| compound | system | theory | remark | areal density of N-N bonds [per nm²] | shortest length of N-N bonds [Å] | mean length of N-N bonds [Å] |
|---|---|---|---|---|---|---|
| SrIrO3(001)/wz-Al0.67Sc0.33N(0001)/SrIrO3(001) heterostructure in short circuit with SrO electrode termination at both interfaces | 8 cation planes thick, ordered alloy with zigzag chains of the rarer cation, cubic perovskite SrIrO3 strained to fit the film, single domain, polarity named as it started, at the interface that the polarization points away from | r²SCAN+rVV10 | not checked against measurements; the electrode is strained by up to 5.1%; the film didn't stay uniform, so its phase and any polarization are only the starting ones; an electrode reconstructed; an interface reacted; the film reconstructed here | 1.2 | 1.11 | 1.11 |